With a collision-limit estimate on r2SCAN-D4//PBE0-D3(BJ), we obtain for the gas-phase reaction [Y(iPr)3]2 → 2 Y(iPr)3 (remark: not checked against measurements) a log10 of an upper bound on the high-pressure rate constant in s⁻¹ (200 °C) of 0.4, a log10 of an upper bound on the high-pressure rate constant in s⁻¹ (300 °C) of 3.9 and a log10 of an upper bound on the high-pressure rate constant in s⁻¹ (400 °C) of 6.3. Calculations on Nb5 cluster adsorbed on clean TiN(100) (non-reacted adsorption configuration) with DFT (PBEsol) (remark: the same calculation in r2SCAN+rVV10 missed its lab check) yield an energy of the heaped or upright form less the flat-lying form of 0.29 eV. With ωB97X-D3(BJ), we obtain for the reactant complex of the gas-phase protolysis WH2Cp2 + HCl → WHCp2Cl + H2 (singlet) a H-H distance (bond that the reaction forms) of 1.68 Å and a H-H Mayer bond order (bond that the reaction forms) of 0.04. Calculations on an In atom (bonded to 6 O; 3.42 Å from the defect) at interstitial H (charge -1; as H on metal; nearest metals Zn at 1.7 Å, Zn at 1.8 Å, In at 2.6 Å, In at 2.9 Å and Ga at 3.0 Å) in amorphous indium gallium zinc oxide with an atomic ratio of In:Ga:Zn = 5:1:6 with r2SCAN meta-GGA (remark: not checked against measurements; a learned potential made the glass; usually not the lowest form at this charge; without the cell's charged background, about 0.2 eV higher per unit of positive charge; with the core hole its sign may differ) yield an initial-state In 1s binding-energy shift (relative to its element's mean in the defect-free film) of 0.27 eV and an initial-state In 1s binding-energy shift (relative to the same atom without the defect) of 0.18 eV.